DFT results

polar Pca2₁ Hf<sub>0.5</sub>Zr<sub>0.5</sub>O<sub>2</sub> containing Ca on 3.12% of cation sites together with compensating O-site vacancies on 1.56% of O sites, (111)-oriented film at 0% epitaxial strain, biaxial, one Zr<sub>16</sub>Hf<sub>15</sub>CaO<sub>63</sub> special quasirandom structure, uniform switching through the Pbcm phase, oxygen ions passing through the cation planes / LDA (remark: the same calculation in r2SCAN+rVV10 missed its lab check; real films switch at far lower fields) / intrinsic coercive field from the path's steepest slope (forward): 18.8 MV/cm / intrinsic coercive field from the path's steepest slope (backward): 17.7 MV/cm
InGaZnO<sub>4</sub> (amorphous, quench rate = 270 K/ps), O atom (neighbours Ga at 1.88 Å (which has 4 O), Ga at 1.97 Å (5 O), In at 2.24 Å (5 O), In at 2.55 Å (6 O)), melt-quench model no. 3, without defects / HSE06 ΔSCF on r2SCAN geometries (remark: not checked against measurements; a learned potential made the glass) / core-level O 1s binding-energy shift (relative to its element's mean in the defect-free film): 0.21 eV
surface-bound BH on the (321) facet of molybdenum, A = 1.11 nm² / optB88-vdW//rev-vdW-DF2 / mean formation energy per adsorbate (0.9 per nm², against BH3(g) and H2(g)): -1.91 eV / mean formation energy per adsorbate (2.7 per nm², against BH3(g) and H2(g)): -1.92 eV / mean formation energy per adsorbate (5.4 per nm², against BH3(g) and H2(g)): -1.88 eV / mean formation energy per adsorbate (8.1 per nm², against BH3(g) and H2(g)): -1.80 eV / mean formation energy per adsorbate (10.8 per nm², against BH3(g) and H2(g)): -1.78 eV / mean formation energy per adsorbate (13.5 per nm², against BH3(g) and H2(g)): -1.73 eV
clean C54 TiSi<sub>2</sub>(001) surface, F atom (in F3S; bonded to S; F-S 1.59 Å; one of 2 alike) of reacted SF6 (split into F3S (on Si) and 3 × F (on Ti)), adsorbed at a surface density of 0.64 × 10¹⁴ per cm² / RPBE ΔSCF on r2SCAN+rVV10 geometries (remark: not checked against measurements; the thin slab distorts; the surface is metastable, as it has a lower form; other products may be lower) / core-level F 1s binding-energy shift (relative to F bonded to S in gaseous SF6, after adding the adsorbate-free surface's work function): -4.69 eV
MeOH adsorbed on bare GaN(10-10), coverage 1.01 per nm², reacted: split into CH3O (on Ga) and H (on N), 1 O-H bond opened / r2SCAN+rVV10 (remark: not checked against measurements; other products may be lower) / reactive adsorption energy from the gas (negative if exothermic): -2.42 eV
LaPd<sub>2</sub>Ga<sub>3</sub> (space group P6/mmm), relaxed using the r2SCAN functional / PBEsol + Boltzmann transport with a constant mean free path (remark: the same calculation in r2SCAN missed its lab check) / ordinary weak-field Hall coefficient at 295 K (negative if electron-like) (field along a): 1.39 ×10⁻¹⁰ m³/C / ordinary weak-field Hall coefficient at 295 K (negative if electron-like) (field along c): 0.631 ×10⁻¹⁰ m³/C / ordinary weak-field Hall coefficient at 295 K (negative if electron-like) (averaged over directions): 1.14 ×10⁻¹⁰ m³/C
O dangling bond (backed by one Si) near the interface of SiO2 on Si0.75Ge0.25(110) strained to Si, distance from interface 1 into the amorphous SiO<sub>2</sub>: 5.8 Å / TASK (remark: one site in one model; shallow levels aren't counted) / stable charge across the gap of Si0.75Ge0.25: -1 e
H-terminated Si(001)-(2×1) stepped surface whose SB step edges are not rebonded, reaction BCl3(g) + H* → BCl2* + HCl(g) (exchange with a surface group; the two bonds swap partners) at a surface Si atom at a step's edge, surface supercell of 4.73 nm² / transition-state theory on r2SCAN+rVV10 (remark: not checked against measurements) / log10 of the rate of crossing the barrier in s⁻¹ (from the gas at 1 Torr, per free site, 400 °C): -10.8 / log10 of the rate of crossing the barrier in s⁻¹ (from the gas at 1 Torr, per free site, 600 °C): -7.8 / log10 of the rate of crossing the barrier in s⁻¹ (from the gas at 1 Torr, per free site, 800 °C): -5.9 / log10 of the rate of crossing the barrier in s⁻¹ (from the gas at 1 Torr, per free site, 1000 °C): -4.5 / log10 of the rate constant of crossing the barrier in s⁻¹ (from the adsorbed state, 400 °C): -2.2 / log10 of the rate constant of crossing the barrier in s⁻¹ (from the adsorbed state, 600 °C): 1.0
rhodium aluminide (1 0 0) (space group Pm-3m), outer planes as cut: Al/Rh/Al/Rh at depths of 0.0/1.5/3.0/4.5 Å / rev-vdW-DF2 (remark: not checked against measurements) / surface energy (at mid-range chemical potentials): 2.8 J/m² / surface energy (Al-poor limit): 3.6 J/m² / surface energy (Al-rich limit): 2.0 J/m²
W-doped Rh(111) (one substitutional dopant, site 4.3 Å below the surface) / rev-vdW-DF2 (remark: this method missed its lab check on pure metals) / substitution energy (W taken from solid W, Rh returned to solid Rh): -1.11 eV
gaseous CCl2Br2, name: dibromodichloromethane / B2GP-PLYP-D3(BJ)//ωB97X-D3(BJ) (remark: not checked against measurements) / vertical electron affinity: 0.37 eV / adiabatic electron affinity: 1.47 eV
amorphous multicomponent oxide with In, Ga and Zn cations in a mole ratio of 2:1:1, O atom (bonded to 4 In; 2.39 Å from the defect) at an O vacancy holding two H (charge 0; as two H on metals; the missing O was bonded to 1 In, 1 Ga and 1 Zn; nearest metals Zn at 1.5 Å, Ga at 2.0 Å, In at 2.2 Å, Ga at 2.8 Å and Zn at 3.7 Å) / HSE06 on r2SCAN geometries (remark: such values missed their lab check; a learned potential made the glass) / quadrupole coupling C_Q of ¹⁷O: 2.77 MHz